Simulation summary

At the CCSD(T)//ωB97X-D3(BJ) level, the polar dissociation of an isolated CFBr3 molecule to CBr3⁺ and F⁻ by electron impact (remark: not checked against measurements) shows a thermodynamic energy threshold E_thr at 0 K of 8.89 eV.
According to CCSD(T)//ωB97X-D3(BJ), the gas-phase ion-pair formation e⁻ + GeH2Cl2 → GeHCl2⁺ + H⁻ + e⁻ (remark: not checked against measurements) has a thermodynamic energy threshold E_thr at 0 K of 10.90 eV.
At the ωB97M-V//ωB97X-D3(BJ) level, the Mn(OH)(CO)2⁻ + CO channel of dissociative attachment to Mn(OH)(CO)3 in the gas phase (remark: not checked against measurements; the double hybrid and the other functionals disagree; a ground state's spin is unsure; spin-contaminated) shows a thermodynamic energy threshold E_thr at 0 K of -0.31 eV.
At the PBE0-D3(BJ)//ωB97X-D3(BJ) level, SnOF⁻ formation by electron attachment to gas-phase SnOF2 with loss of a neutral fluorine atom (remark: not checked against measurements) shows a thermodynamic energy threshold E_thr at 0 K of 0.62 eV.
At the ωB97M-V//ωB97X-D3(BJ) level, the gas-phase dissociative ionization e⁻ + 4-MeOC6H4NH2 → C7H7O⁺ (SMILES COc1cc[c]cc1) + NH2 + 2 e⁻ (parent molecule: 4-methoxyaniline) (remark: a ground state's spin is unsure) shows a thermodynamic energy threshold E_thr at 0 K of 12.51 eV.
At the B2GP-PLYP-D3(BJ)//ωB97X-D3(BJ) level, gas-phase negative ion formation via e⁻ + SF5Cl → SF4Cl + F⁻ (remark: not checked against measurements) shows a thermodynamic energy threshold E_thr at 0 K of 0.45 eV.
At the B2GP-PLYP-D3(BJ)//ωB97X-D3(BJ) level, the gas-phase electron–SbH2(SH) collision process yielding the SbH(SH)⁺ fragment ion, a neutral H atom and 2 free electrons (remark: not checked against measurements) shows a thermodynamic energy threshold E_thr at 0 K of 10.30 eV.
According to ωB97M-V//ωB97X-D3(BJ), the ionizing collision of an electron with a free BH2Br molecule producing BH2 + Br⁺ + 2e (remark: not checked against measurements) has a thermodynamic energy threshold E_thr at 0 K of 16.25 eV.
According to PBE0-D3(BJ)//ωB97X-D3(BJ), the gas-phase ion-pair formation e⁻ + MoH3 → MoH2⁺ (rearranged) + H⁻ + e⁻ (remark: not checked against measurements) has a thermodynamic energy threshold E_thr at 0 K of 8.86 eV.
At the B2GP-PLYP-D3(BJ)//ωB97X-D3(BJ) level, the gas-phase dissociative electron attachment e⁻ + CrBr4 → CrBr3⁻ + Br (remark: not checked against measurements; spin-contaminated) shows a thermodynamic energy threshold E_thr at 0 K of -1.48 eV.
According to B2GP-PLYP-D3(BJ)//ωB97X-D3(BJ), the gas-phase dissociative ionization e⁻ + TeCl(NHMe) → TeCl + NHMe⁺ (rearranged) + 2 e⁻ (remark: not checked against measurements) has a thermodynamic energy threshold E_thr at 0 K of 8.14 eV.
At the B2GP-PLYP-D3(BJ)//ωB97X-D3(BJ) level, gas-phase negative ion formation via e⁻ + SiF(OH) → Si(OH) + F⁻ (remark: not checked against measurements) shows a thermodynamic energy threshold E_thr at 0 K of 3.12 eV.